r2SCAN+rVV10 predicts that a w-Al<sub>0.67</sub>Sc<sub>0.33</sub>N(0001) capacitor (Pt(111) electrodes, shorted, V = 0) (8 cation planes thick, ordered alloy with zigzag chains of the rarer cation, fcc Pt strained to fit the film, abrupt single-domain model, with 1/3 N removed and 1/3 O added for each outermost cation at its top interface, polarized away from the top interface, planes counted from the interface that the polarization points away from) (remark: not checked against measurements) has a mean cation Bader charge q<sub>Bader</sub> in cation plane 7 of 2.23 e and a mean cation Bader charge q<sub>Bader</sub> in cation plane 8 of 2.19 e. r2SCAN+rVV10 gives (001)-oriented polar orthorhombic Hf<sub>0.5</sub>Zr<sub>0.5</sub>O<sub>2</sub> (space group Pca2_1) between short-circuited (110)-oriented tungsten electrodes (8 cation planes thick, ordered alloy, bcc W strained to fit the film, abrupt single-domain model, polarization counted from cubic fluorite, with 1/6 O added for each outermost cation at its top interface, polarized away from the top interface, planes counted from the interface that the polarization points away from) (remark: not checked against measurements) a mean cation Bader charge q<sub>Bader</sub> in cation plane 7 of 2.66 e and a mean cation Bader charge q<sub>Bader</sub> in cation plane 8 of 2.28 e. r2SCAN+rVV10 predicts that a short-circuited SrRuO<sub>3</sub>/PbTiO<sub>3</sub>/SrRuO<sub>3</sub> (001) capacitor with a tetragonal P4mm film and RuO<sub>2</sub>-terminated electrodes (17 cation planes thick, ending in PbO, cubic perovskite SrRuO3 strained to fit the film, abrupt single-domain model, planes counted from the interface that the polarization points away from) (remark: not checked against measurements) has a mean cation Bader charge q<sub>Bader</sub> in cation plane 7 of 1.43 e, a mean cation Bader charge q<sub>Bader</sub> in cation plane 8 of 2.31 e, a mean cation Bader charge q<sub>Bader</sub> in cation plane 9 of 1.43 e, a mean cation Bader charge q<sub>Bader</sub> in cation plane 10 of 2.31 e, a mean cation Bader charge q<sub>Bader</sub> in cation plane 11 of 1.43 e and a mean cation Bader charge q<sub>Bader</sub> in cation plane 12 of 2.31 e. r2SCAN+rVV10 predicts that a short-circuited TiN(111)/Al<sub>0.67</sub>Sc<sub>0.33</sub>N(0001)/TiN(111) capacitor with a wurtzite film and N-terminated electrodes (8-cation-layer monodomain film, minority cations ordered in zigzag chains, sharp interfaces, NaCl-type TiN electrodes strained to the film lattice, layer index increasing in the direction of the polarization) (remark: not checked against measurements; the electrode is strained by up to 5.6%) has a mean cation Bader charge q<sub>Bader</sub> in cation plane 7 of 2.23 e and a mean cation Bader charge q<sub>Bader</sub> in cation plane 8 of 2.24 e. r2SCAN+rVV10 predicts that a shorted capacitor of polar (Pca21) Hf0.5Zr0.5O2 (001) between Ti-ended TiN(111) electrodes (8 cation planes thick, ordered alloy, rock-salt TiN strained to fit the film, abrupt single-domain model, polarization counted from cubic fluorite, with 1/2 F added for each outermost cation at its top interface, polarized toward the top interface, planes counted from the interface that the polarization points away from) (remark: not checked against measurements) has a mean cation Bader charge q<sub>Bader</sub> in cation plane 7 of 2.62 e and a mean cation Bader charge q<sub>Bader</sub> in cation plane 8 of 2.06 e. r2SCAN+rVV10 gives a short-circuited SrRuO<sub>3</sub>/BaTiO<sub>3</sub>/SrRuO<sub>3</sub> (001) capacitor with a tetragonal P4mm film and SrO-terminated electrodes (17 cation planes thick, ending in TiO2, cubic perovskite SrRuO3 strained to fit the film, abrupt single-domain model, with Al in place of all the outermost cations at its top interface, polarized toward the top interface, planes counted from the interface that the polarization points away from) (remark: not checked against measurements) a mean cation Bader charge q<sub>Bader</sub> in cation plane 7 of 2.29 e, a mean cation Bader charge q<sub>Bader</sub> in cation plane 8 of 1.56 e, a mean cation Bader charge q<sub>Bader</sub> in cation plane 9 of 2.29 e, a mean cation Bader charge q<sub>Bader</sub> in cation plane 10 of 1.56 e, a mean cation Bader charge q<sub>Bader</sub> in cation plane 11 of 2.29 e and a mean cation Bader charge q<sub>Bader</sub> in cation plane 12 of 1.56 e. r2SCAN+rVV10 gives a RhAl(001)/BaTiO<sub>3</sub>(001)/RhAl(001) capacitor (P4mm film, Rh-terminated electrodes) under short-circuit boundary conditions (16 cation planes thick, ending in TiO2 below and BaO above, CsCl-type RhAl strained to fit the film, abrupt single-domain model, polarized toward the top interface, reached by spontaneous reversal from the opposite polarity, planes counted from the interface that the polarization points away from) (remark: not checked against measurements; the electrode is strained by up to 5.7%) a mean cation Bader charge q<sub>Bader</sub> in cation plane 7 of 2.29 e, a mean cation Bader charge q<sub>Bader</sub> in cation plane 8 of 1.56 e, a mean cation Bader charge q<sub>Bader</sub> in cation plane 9 of 2.29 e, a mean cation Bader charge q<sub>Bader</sub> in cation plane 10 of 1.56 e, a mean cation Bader charge q<sub>Bader</sub> in cation plane 11 of 2.29 e and a mean cation Bader charge q<sub>Bader</sub> in cation plane 12 of 1.56 e. r2SCAN+rVV10 gives (001)-oriented polar orthorhombic Hf<sub>0.5</sub>Zr<sub>0.5</sub>O<sub>2</sub> (space group Pca2_1) between short-circuited (110)-oriented molybdenum electrodes (8 cation planes thick, ordered alloy, bcc Mo strained to fit the film, abrupt single-domain model, polarization counted from cubic fluorite, with La in place of all the outermost cations and 1/2 O removed for each outermost cation at its top interface, polarized toward the top interface, planes counted from the interface that the polarization points away from) (remark: not checked against measurements) a mean cation Bader charge q<sub>Bader</sub> in cation plane 7 of 2.65 e and a mean cation Bader charge q<sub>Bader</sub> in cation plane 8 of 1.85 e. r2SCAN+rVV10 predicts that a short-circuited Cr(001)/BaTiO<sub>3</sub>(001)/Cr(001) capacitor with a tetragonal P4mm film (17 cation planes thick, ending in TiO2, bcc Cr strained to fit the film, abrupt single-domain model, planes counted from the interface that the polarization points away from) (remark: not checked against measurements) has a mean cation Bader charge q<sub>Bader</sub> in cation plane 7 of 2.30 e, a mean cation Bader charge q<sub>Bader</sub> in cation plane 8 of 1.56 e, a mean cation Bader charge q<sub>Bader</sub> in cation plane 9 of 2.30 e, a mean cation Bader charge q<sub>Bader</sub> in cation plane 10 of 1.56 e, a mean cation Bader charge q<sub>Bader</sub> in cation plane 11 of 2.30 e and a mean cation Bader charge q<sub>Bader</sub> in cation plane 12 of 1.56 e.